ordered CaLaAg4Si3.75Ge0.25 (space group I4mm)
functional: HSE
density of states within about 0.4 eV of the Fermi level: 0.227 states/eV per atom

Tl4Cr2F2I3Cl3 (space group C2)
functional: r²SCAN
volume: 28.7 Å³ per atom

CsRb3Au4 (space group R-3m)
functional: AM05
mean electron mass: 0.25 electron masses

RbGeF2Cl (space group P21/m)
functional: GGA-PBEsol
volume: 23.2 Å³ per atom

Ta5NbC3 (space group P3m1), W substituting for Ta (site 4 of 5), 1 in 20
functional: r²SCAN
lattice constant a: 3.110 Å
lattice constant c: 14.82 Å
mean distance from the doped site to its 3 nearest neighbours: 2.147 Å
change in volume per atom: -0.469 %

Ca3Mg4Y2 (space group P-3m1), (0001) surface, 10.2 Å film
functional: HSE
remark: doubtful: it includes the strain energy of another functional's geometry
surface energy: 0.51 J/m²

Ti2Pd2Sn (0001) (space group R-3m), 9.5 Å film
functional: GGA-PBEsol
work function: 3.78 eV

Ca5MgS6 (space group C2/m), (010) surface, 17.7 Å film
functional: MACE-MPA-0 (machine-learned potential)
surface energy: 0.87 J/m²

Sc3NiAl3Si2, film with its surfaces parallel to the (10-10) planes, about 11 Å thick (on the ordered crystal's own axes), with Y for the outermost Sc
functional: HSE
density of states within about 0.2 eV of the Fermi level: 0.186 states/eV per atom

Sc6FeSe2 (10-10) (space group P-62m), 6.3 Å film
functional: r²SCAN
mean distance to the nearest neighbour: 2.656 Å
distance between the film's outermost nuclei: 4.673 Å
shortest distance between two atoms: 2.553 Å

Cs2BaI4 (0 1 0) (space group C2/m), 5.1 Å film
functional: GGA-PBEsol
electron affinity: 2.01 eV

Ag2CuSn (1 0 0) (space group Pmmn), 9.2 Å film
functional: r²SCAN+D3(BJ)
remark: doubtful
density of states within about 0.2 eV of the Fermi level: 0.299 states/eV per atom

TaRh (space group P4/nmm)
functional: PBEsol+SOC
calculated band gap: 0.00 eV
experimental value: TaRh (phase not stated): band gap = 0 eV (a metal, no gap)

Pt7Ni (space group Fm-3m)
functional: GGA-PBEsol
lattice constant a: 7.753 Å

LiAuP2 (0 1 0) (space group C2/m), 8.0 Å film
functional: HSEsol
remark: doubtful
work function: 5.00 eV

La2Nb2O5S2 (space group I4/mmm), neutral sulfur-site vacancy (V_{S}), 33-atom cell
functional: r²SCAN
density of states within about 0.4 eV of the Fermi level: 0.340 states/eV per atom

Ag2ZnSnS4 (space group I-42m), substitutional chromium on the silver site (Cr_{Ag}), 25% Cr
functional: PBEsol+SOC
remark: doubtful: the moment doesn't fit the electron count, so bands are partly filled on this k-mesh
net spin moment of the cell: 4.827 μB
largest spin moment on one atom: 3.749 μB
largest orbital moment on one atom, in size: 0.024 μB

Mn2Ni2PdCu (space group I4/mmm)
functional: PBEsol+DMFT
largest lasting moment of a d shell in the paramagnet: 3.760 μB
largest instantaneous moment of a d shell: 3.875 μB

YWC2 (1 1 0) (space group Pnma), 4.3 Å film
functional: PET-OMat-S (machine-learned potential)
surface energy: 2.02 J/m²

Mg5LaAg4 (space group P4/mmm), neutral native silver interstitial (Ag_{i}), 40-atom cell, from the pure elements
functional: rev-vdW-DF2
remark: doubtful: it includes the strain energy of another functional's geometry
defect formation energy: 1.13 eV

Sr2PdSn3 (space group Fmmm), substitutional lithium on the palladium site (Li_{Pd}), 1 in 4
functional: GGA-PBEsol
density of states within about 0.4 eV of the Fermi level: 0.439 states/eV per atom

In2Al4As3Sb3 (space group P3m1), neutral indium-site vacancy (V_{In}) (next to 4 As), 48-atom cell
functional: r²SCAN
remark: doubtful: the moment doesn't fit the electron count, so bands are partly filled on this k-mesh
calculated widest gap near the Fermi level: 0.660 eV
calculated gap between filled and empty levels: 0.000 eV

Ba2CN2Br2 (space group C2/m)
functional: r²SCAN
energy of formation: -1.73 eV per atom

Ti2Rh6B (space group Fm-3m), Zr substituting for Ti, 1 in 8
functional: r²SCAN+SOC
substitution energy: -0.59 eV

SiSO (space group I212121)
functional: revTPSS
remark: doubtful: the cell and its end members may not have kept one structure
energy of mixing from SiS2 and SiO2 in the I-42d structure: 94.67 meV/atom

Y3PdZn3Si2 (space group P-62m)
functional: PET-OMat-S (machine-learned potential)
bulk modulus: 84 GPa

VWPt6 (space group P-6m2)
functional: r²SCAN
lattice constant a: 5.493 Å
lattice constant c: 4.585 Å

Nb6Ta4MoTi (space group Imm2)
functional: MACE-MPA-0 (machine-learned potential)
transverse speed of sound in a polycrystal: 1.481 km/s
elastic Debye temperature: 191.9 K

ordered Cd0.4Zn0.6S0.8Se0.2 (space group I-4m2)
functional: GGA-PBEsol
hole mass (harmonic mean over directions): 0.299 m_e
shear modulus (Hill average): 25.01 GPa
Young's modulus (Hill average): 66.90 GPa
elastic constant C11: 108.6 GPa
elastic constant C12: 36.64 GPa

Heusler HfNi2Al (1 1 0), 6.4 Å film
functional: WC
work function: 3.70 eV

chalcopyrite MgGeAs2, substitutional gallium on the magnesium site (Ga_{Mg}), 1 in 8
functional: MACE-MPA-0 (machine-learned potential)
substitution energy: 0.54 eV

Ag8In2Sn (space group C2/m)
functional: PET-MAD-S 1.6 (machine-learned potential)
bulk modulus: 72 GPa